Simulation summary

Crystal, Space group, Case, Theory, Remark, ΔE relative to the R-3m ordered structure (40% unlike pairs) [meV/atom]
InBi2Te4, R3m, R3m order with 10% unlike pairs, GFN1-xTB (tight binding), doubtful: it includes the strain energy of another functional's geometry, 59.48
GeBi2Te4, "R3m, rhombohedral", "R3m ordering, 30% unlike pairs", LDA, doubtful: it includes the strain energy of another functional's geometry, 9.552